Al6Cu2RuW (Amm2) was studied in HSE06, where its calculated band gap equals 0.00 eV. Within HSE06, GaTi4C2As (11-20) (P-6m2) (t_film = 4.6 Å) is found to have a calculated band gap of 0.00 eV. The (110) surface of OsAl (Pm-3m) (6.4 Å film) was studied in HSE06, where its calculated band gap equals 0.00 eV. In experiments on bulk OsAl (Pm-3m), the band gap is 0 eV (a metal, no gap). Within r2SCAN, Co8Ta (110) (I4/mmm) (t_film = 10.6 Å) is found to have a calculated band gap of 0.00 eV. Within HSE06, the (110) surface of Hf2Zr2TiN5 (I4mm) (4.5 Å film) is found to have a calculated band gap of 0.00 eV. Within HSEsol, a (100) thin film of CuCaP2 (slab thickness of about 10 Å, indexed in the ordered cell, Ca atoms nearest the surface replaced with Y) is found to have a calculated band gap of 0.00 eV. Within PBE0-1/3, Ca4As2ClI (C2/m) is found to have a calculated band gap of 3.44 eV. AlCu2Pt (100) (I-4m2) (t_film = 3.7 Å) was studied in HISS, where its calculated band gap equals 0.00 eV. Within HSE06+D3, a 2D form of Ga8Te3Se5 (Cm) (2 layers thick) is found to have a calculated band gap of 1.98 eV. Within PBE0, SnPbSeTe (C2) is found to have a calculated band gap of 0.98 eV. Within HSE06, the (100) surface of InAl2NP2 (I-4m2) (3.7 Å film) is found to have a calculated band gap of 1.66 eV. Within HSE06, the (001) surface of CuMoO4-III (P-1) (11.6 Å film) (remark: not the ground state) is found to have a calculated band gap of 2.80 eV. VTiNb2S8 (Cmmm) was studied in optB86b-vdW+U, where its calculated band gap equals 0.00 eV. Rb4AlIn2GaAs4O2 (P1) was studied in r2SCAN, where its calculated band gap equals 1.53 eV. Within HSE06, ZnIrTaMg (110) (F-43m) (t_film = 13.3 Å) is found to have a calculated band gap of 0.00 eV. Li2CdSiSe3Te (Cm) was studied in LDA, where its calculated band gap equals 1.32 eV. Within rVV10, BiSeBr (P3m1) is found to have a calculated band gap of 1.06 eV. In experiments on BiSeBr (Pnma), the optical gap is 1.54 eV (light polarised E perpendicular to c). Within HSE06, Al4Ir3 (0001) (R-3m) (t_film = 13.5 Å) is found to have a calculated band gap of 0.00 eV. Within HSE06@PBE, Al2Ge2O7 (001) (C2/c) (t_film = 4.6 Å) is found to have a calculated band gap of 5.15 eV. A (001) film of BaMgS2 (about 9 Å thick (on the ordered crystal's own axes)) was studied in HSE06, where its calculated band gap equals 3.17 eV. Within r2SCAN+SOC, Pb4Cd2Te3Se3 (C2) is found to have a calculated band gap of 0.37 eV. Within HSE06, Ca2Mn2P2N (C2/m) is found to have a calculated band gap of 0.00 eV. A (11-20) thin film of AlAuTi (thickness ~11 Å, In replacing the outermost Al atoms) was studied in HSE06, where its calculated band gap equals 0.00 eV. CdAg2SiSeTe3 (010) (Cm) (t_film = 4.4 Å) was studied in HSE06, where its calculated band gap equals 2.52 eV. Within HSE06, Ag4Pd5Mg (101) (P4/mmm) (t_film = 9.3 Å) is found to have a calculated band gap of 0.00 eV. Within GAM, a sheet of HfTaSe2Te2 (Cm) (1 layer) is found to have a calculated band gap of 0.00 eV. Within HSE06, Sc2YS3 (11-20) (P-3m1) (t_film = 7.4 Å) is found to have a calculated band gap of 0.00 eV. Within HSE06, Cs7NaTe8 (Cm) is found to have a calculated band gap of 1.76 eV. MnK2I5 (100) (I4mm) (t_film = 4.2 Å) was studied in HSE06, where its calculated band gap equals 0.94 eV. Within HSE06, Mo5Ta3 (Im-3m) is found to have a calculated band gap of 0.00 eV. Sn3ZnMg4 (110) (P4/mmm) (t_film = 4.5 Å) was studied in HISS, where its calculated band gap equals 0.00 eV. Within HSE06, the (010) surface of SrV2O6 (C2/m) (7.3 Å film) is found to have a calculated band gap of 4.13 eV.